Calculated properties

## BaSr2Ca4 (space group No. 156), Ba(Ca)^{0} defect (next to 3 Ba, 6 Ca and 3 Sr), 28 atoms per supercell
r2SCAN meta-GGA results
remark: doubtful: the cell, or its vacuum, may be too small for this result
average displacement of first-nearest-neighbor atoms away from the defect site: 0.033 Å

## ordered Mo0.125W0.875N (space group No. 44)
BEEF-vdW results
density of states within about 0.4 eV of the Fermi energy: 0.348 states/eV per atom